ordered Hf0.5Ti0.5O2 (space group No. 1), neutral vacant Ti site, Wyckoff position 1a at (0.0, 0.38, 0.24), Ti-rich limit
functional: r2SCAN
ΔM_tot: 0.0 Bohr magnetons

Mg2ZnTe3 (space group No. 9), Te antisite on the Zn site
functional: HSE06
remark: further charges may be stable
(2+/+) CTL above the VBM: 0.32 eV
(2+/+) CTL below the CBM: 2.61 eV
(+/0) CTL above the VBM: 0.73 eV
(+/0) CTL below the CBM: 2.20 eV
(0/2-) CTL above the VBM: 1.79 eV
(0/2-) CTL below the CBM: 1.14 eV

Heusler Co2MnGe, (110) facet, Co2MnGe termination above Co2MnGe
functional: r2SCAN
specific surface energy: 2.06 J/m²

epsilon-VO(PO4) (space group No. 9), (010) facet, half a plane of O termination above V
functional: r2SCAN
E − E_VBM of occupied surface states: 0.41 eV
direction-averaged surface stress (tensile positive): -0.6 N/m

Mg(H2SO4)2(HSO4)2 (space group No. 14), (010) facet, 2 H (out of H2O) termination above O (out of H2O) and O
functional: r2SCAN+rVV10
specific surface energy: 0.29 J/m²

Lu2BiO2 (space group No. 139), (001) facet, half a plane of Bi termination above Lu
functional: r2SCAN
Δz of surface Bi (positive away from the slab center): -0.02 Å

alpha-quartz SiO2 (space group P3221), Mg on Si's site next to S on O's site
functional: PBE0
Eb (Mg_Si⁻ + S_O⁰ ⇌ (Mg_Si-S_O)⁻, positive = bound): 2.11 eV
Eb (Mg_Si²⁻ + S_O⁰ ⇌ (Mg_Si-S_O)²⁻, positive = bound): 0.71 eV

Rb2Se5 (space group No. 19), (101) facet, Se termination above Se, Se and RbSe
functional: r2SCAN+rVV10
direction-averaged surface stress (tensile positive): 0.4 N/m

CdZn2Te3 (space group No. 9), vacant Zn site, Wyck. 4a, frac. coords. 0.0 0.25 0.5, most defect-favoring growth limit
functional: r2SCAN+rVV10 with HSE06 band edges
formation energy (charge +3, Fermi level at VBM): 2.38 eV
formation energy (charge +2, Fermi level at VBM): 2.16 eV
formation energy (charge 0, Fermi level at VBM): 1.77 eV
formation energy (charge -2, Fermi level at VBM): 2.53 eV

La(CN2)Cl (space group No. 11), La-site Zr
functional: r2SCAN with HSE06 band edges
ZPL energy for hole capture by the 0 charge state: 3.27 eV
relaxation energy for hole capture in charge state 0: 0.78 eV
average vibrational quantum for hole capture by a center of charge 0: 81 meV
lower-bound Huang-Rhys factor for capture of a hole by the defect with charge 0: 9.7
classical NMP hole-capture barrier (initial charge state 0): 1.98 eV
peak emission energy Eem for hole capture at charge 0 (if radiative): 2.49 eV

ZrNBr (space group No. 166), N antisite on the Br site
functional: HSE06
(2+/+) CTL above the VBM: 0.57 eV
(2+/+) CTL below the CBM: 1.79 eV

TeOF2 (space group No. 4), O antisite on the F site, 2a position with (x, y, z) = (0.3, 0.08, 0.17)
functional: HSE06
(+/-) CTL above the VBM: 2.24 eV
(+/-) CTL below the CBM: 3.45 eV

ZnInAlO4 (space group No. 63), Al-site Mg
functional: r2SCAN with HSE06 band edges
remark: further charges may be stable
(0/-) CTL above the VBM: 1.39 eV
(0/-) CTL below the CBM: 1.94 eV

Ba2CePtO6 (space group No. 225), (100) facet, CePtO4 termination above O, from the bulk band edges
functional: HSE06
electron affinity: 2.11 eV

ordered Hf0.5Zr0.5O2 (space group No. 7), complex formed by Hf-site W and O-site F, atomically ordered alloy
functional: PBE0
remark: some electrons of F_O–W_Hf(-2) may be the host's own; some electrons of W_Hf(-3) may be the host's own
Eb (F_O⁺ + W_Hf³⁻ ⇌ (F_O-W_Hf)²⁻, positive = bound): 0.72 eV

Hf2N2S (space group No. 71), N-site C
functional: r2SCAN with HSE06 band edges
(3+/-) CTL above the VBM: 0.68 eV
(3+/-) CTL below the CBM: 2.52 eV

LaCo2Ge2 (space group No. 139), (001) facet, half a plane of La termination above Ge
functional: r2SCAN
direction-averaged surface stress (tensile positive): 0.9 N/m

Pd2Si (space group No. 129), (100) facet, half a plane of Pd2Si termination above Pd2Si
functional: r2SCAN
work function φ: 4.60 eV
lab value: Pd2Si (P-62m): work function 5.1 eV

Zr3Cu4Ge2 (space group No. 189), neutral vacant Ge site, Ge-rich limit
functional: r2SCAN
unrelaxed formation energy E_f: 3.53 eV
ΔM_tot: 0.0 Bohr magnetons

ScAlCO (space group No. 186), vacant O site, at the allowed chemical potentials that minimize its formation energy
functional: r2SCAN with HSE06 band edges
remark: further charges may be stable
formation energy (charge +1, Fermi level at VBM): -0.06 eV
formation energy (charge 0, Fermi level at VBM): 0.69 eV
formation energy (charge -1, Fermi level at VBM): 3.00 eV

Cu2NiF5 (space group No. 63), (100) facet, Cu2NiF5 termination above Cu2NiF5
functional: r2SCAN
work function φ: 4.76 eV

CuNb13O33 (space group No. 12), O-site Cl, Wyck. 4i, x/a = 0.2, y/b = 0, z/c = 0.53
functional: r2SCAN with HSE06 band edges
remark: By its imaginary polar vibration the perfect crystal would distort at 0 K, and these numbers are for the undistorted form
(+/0) CTL below the CBM: 0.00 eV

YPtGa (space group Pnma), (001) surface, ending in Y over Pt
functional: r2SCAN
work function φ: 3.17 eV

Mg2Rh (space group No. 139), (101) facet, half a plane of Rh termination above Mg
functional: r2SCAN
work function φ: 3.64 eV

wurtzite GaN (space group P63mc), F on N's site next to a vacancy of Ga
functional: r2SCAN
(2+/+) CTL above the VBM: -0.13 eV
(+/0) CTL above the VBM: 0.65 eV
(0/-) CTL above the VBM: 1.05 eV

Ag6BiF12 (space group No. 2), (001) facet, Ag termination above F and AgF
functional: r2SCAN
work function φ: 6.45 eV

Sm3Ir2Si2 (space group Cmcm), (001) surface, ending in SmIr over Sm and, on the other side, ending in Sm over Si
functional: r2SCAN
mean specific surface energy: 1.37 J/m²
azimuthally averaged mean surface stress (tensile > 0): 1.8 N/m

baddeleyite-type HfO2, complex formed by Hf-site Nb and Hf-site La
functional: HSE06
Eb (La_Hf⁰ + Nb_Hf⁺ ⇌ (La_Hf-Nb_Hf)⁺, positive = bound): 0.24 eV
Eb (La_Hf⁻ + Nb_Hf⁺ ⇌ (La_Hf-Nb_Hf)⁰, positive = bound): 0.38 eV
Eb (La_Hf⁻ + Nb_Hf⁰ ⇌ (La_Hf-Nb_Hf)⁻, positive = bound): 0.13 eV
Eb (La_Hf⁻ + Nb_Hf⁻ ⇌ (La_Hf-Nb_Hf)²⁻, positive = bound): -0.11 eV

TiAs2O7 (space group No. 15), excess electron self-trapped as a small polaron
functional: r2SCAN
self-trapping energy: 0.45 eV
Ec − Et: 1.19 eV
distortion energy E_dist: 0.74 eV
activation energy for hopping: 0.20 eV

shandite-type Co3InSnS2, vacant S site, at the allowed chemical potentials that minimize its formation energy
functional: r2SCAN with HSE06 band edges
formation energy (charge 0, Fermi level at VBM): 1.89 eV
formation energy (charge -2, Fermi level at VBM): 3.56 eV

ordered Mg0.5Hg0.25Cd0.25S (space group No. 121), Mg-site Fe, at the allowed chemical potentials that minimize its formation energy
functional: r2SCAN with HSE06 band edges
remark: further charges may be stable
formation energy (EF = Eg/2): 0.15 eV

AgAl(S0.75Se0.25)2 (space group No. 122), chemically disordered alloy
functional: r2SCAN
average Ag–S nearest-neighbor distance: 2.57 Å
average Ag–Se nearest-neighbor distance: 2.67 Å
average Al–S nearest-neighbor distance: 2.26 Å
average Al–Se nearest-neighbor distance: 2.38 Å